Simulation summary

When Ga2S3 in R-3c is calculated with rSCAN, the harmonic average of the effective mass of holes over crystal directions is 0.568 m_0.

When ScAl$_2$N$_3$ in P3m1 (+3% axial strain in the [0001] direction) is calculated with DFT (PBE) (remark: doubtful), the harmonic average of the effective mass of holes over crystal directions is 1.012 m_0.

When BaAlGeH in P3m1 ((0001) in-plane biaxial strain of -2%) is calculated with DFT (PBEsol) (remark: doubtful), the harmonic average of the effective mass of holes over crystal directions is 0.242 m_0.

We ran DFT (r2SCAN) on γ-cuprous iodide in F$\bar{4}$3m and found that its harmonic average of the effective mass of holes over crystal directions is 0.479 m_0. Experimentally, it has a hole mass of 1.4 m_e (γ).

When rock-salt barium monosulfide ((001) in-plane biaxial strain of +2%) is calculated with PBE+D3(BJ), the harmonic average of the effective mass of holes over crystal directions is 0.569 m_0, the strain energy E$_s$ is 7.983 meV/atom and the ⟨σ$_∥$⟩ (tension positive) is 1.989 GPa.

When rock-salt calcium monosulfide ((001) in-plane biaxial strain of +0.75%) is calculated with GLLB-SC, the harmonic average of the effective mass of holes over crystal directions is 0.601 m_0.

We ran DFT (PBEsol) on Al$_3$PSb$_2$ in I$\bar{4}$m2 (strained +3.38% in shear between [001] and [100]) and found that its harmonic average of the effective mass of holes over crystal directions is 0.212 m_0, its strain energy E$_s$ is 3.780 meV/atom and its τ is 1.374 GPa.

We ran DFT (PBEsol) on calcite-type scandium orthoborate (at a pressure of 4.5 GPa) (remark: doubtful) and found that its harmonic average of the effective mass of holes over crystal directions is 1.588 m_0.

We ran DFT (PBEsol) on HfSiSe$_4$ in I4$_1$/amd and found that its harmonic average of the effective mass of holes over crystal directions is 0.831 m_0.

When β-cristobalite silicon(IV) oxide in I$\bar{4}$2d (-2% axial strain in the [001] direction) is calculated with DFT (r2SCAN), the harmonic average of the effective mass of holes over crystal directions is 3.144 m_0.

When ScAlN$_2$ in P4/mmm (+2.4% axial strain in the [110] direction) is calculated with DFT (PBE), the harmonic average of the effective mass of holes over crystal directions is 0.298 m_0, the strain energy E$_s$ is 5.237 meV/atom and the uniaxial stress (tension positive) is 6.778 GPa.

We ran PBEsol+D3(BJ) on zinc-blende GaP in F-43m and found that its harmonic average of the effective mass of holes over crystal directions is 0.208 m_0. As measured, it has a hole mass of 0.6 m_e (single value).

We ran rSCAN on zinc-blende cadmium(II) selenide (biaxially strained by +2.4% in the (111) plane, cell otherwise fixed) and found that its harmonic average of the effective mass of holes over crystal directions is 0.235 m_0. Experiment gives unstrained CdSe (P63mc) a hole mass of 0.6 m_e (density-of-states).

When YGaN$_2$ in P$\bar{4}$m2 (biaxially strained by -3% in the (001) plane, cell otherwise fixed) is calculated with DFT (r2SCAN), the harmonic average of the effective mass of holes over crystal directions is 1.257 m_0, the strain energy E$_s$ is 28.70 meV/atom and the ⟨σ$_∥$⟩ (tension positive) is -10.65 GPa.

We ran DFT (PBEsol) on MgZnSe$_2$ in R$\bar{3}$m (remark: doubtful: the gap is so narrow that the bands may be inverted) and found that its harmonic average of the effective mass of holes over crystal directions is 0.522 m_0.

When AlBPSb in P3m1 (at 9 GPa) is calculated with DFT (PBEsol), the harmonic average of the effective mass of holes over crystal directions is 0.305 m_0.

We ran DFT (PBEsol) on calcium carbodiimide in R$\bar{3}$m and found that its harmonic average of the effective mass of holes over crystal directions is 0.821 m_0.

When hexagonal trilithium antimonide is calculated with GLLB-SC, the harmonic average of the effective mass of holes over crystal directions is 0.493 m_0.

We ran DFT (PBE) on α-germanium(II) telluride in R3m ((0001) in-plane biaxial strain of -0.8%) and found that its harmonic average of the effective mass of holes over crystal directions is 0.220 m_0. In experiments on GeTe (R3m), the hole mass is 0.3 m_e (2e+20 carriers per cm³, density-of-states).

We ran DFT-LDA on zinc silicon nitride in R$\bar{3}$m ((0001) in-plane biaxial strain of +1.6%) (remark: doubtful) and found that its harmonic average of the effective mass of holes over crystal directions is 0.672 m_0.

When GeSi$_3$ in P3m1 ((0001) in-plane biaxial strain of +1.6%) is calculated with DFT (r2SCAN), the harmonic average of the effective mass of holes over crystal directions is 0.202 m_0, the strain energy E$_s$ is 7.222 meV/atom and the ⟨σ$_∥$⟩ (tension positive) is 3.514 GPa.

When zinc-blende AlAs in F-43m (-3.6% uniaxial strain along [110]) is calculated with DFT-LDA, the harmonic average of the effective mass of holes over crystal directions is 0.228 m_0.

When cubic boron monoarsenide in F$\bar{4}$3m ((111) in-plane biaxial strain of -2.4%) is calculated with DFT (PBEsol), the harmonic average of the effective mass of holes over crystal directions is 0.238 m_0, the strain energy E$_s$ is 20.10 meV/atom and the ⟨σ$_∥$⟩ (tension positive) is -9.949 GPa.

When CaCP$_2$ in R$\bar{3}$m is calculated with GLLB-SC, the harmonic average of the effective mass of holes over crystal directions is 0.347 m_0.

We ran DFT (PBEsol) on InAlN2 in R-3m (+3.38% shear strain between [1-100] and [0001]) (remark: doubtful) and found that its harmonic average of the effective mass of holes over crystal directions is 0.679 m_0.

We ran r2SCAN+rVV10 on AlB$_2$N$_2$P in I$\bar{4}$m2 and found that its harmonic average of the effective mass of holes over crystal directions is 0.390 m_0.

When In$_3$GaP$_4$ in P$\bar{4}$3m is calculated with WC, the harmonic average of the effective mass of holes over crystal directions is 0.162 m_0.

We ran DFT-LDA on NaSbF6 in Fm-3m (at 1.5 GPa) (remark: doubtful) and found that its harmonic average of the effective mass of holes over crystal directions is 3.860 m_0.

When KNa3O2 in Pn-3m is calculated with DFT (PBEsol) (remark: doubtful), the harmonic average of the effective mass of holes over crystal directions is 4.666 m_0.

When B1 common salt is calculated with TASK, the harmonic average of the effective mass of holes over crystal directions is 1.802 m_0.

When CaC2-type barium dioxide (at a pressure of 10 GPa) is calculated with DFT-LDA, the harmonic average of the effective mass of holes over crystal directions is 2.791 m_0.

We ran DFT (PBE) on wurtzite magnesium telluride in P6$_3$mc and found that its harmonic average of the effective mass of holes over crystal directions is 0.461 m_0.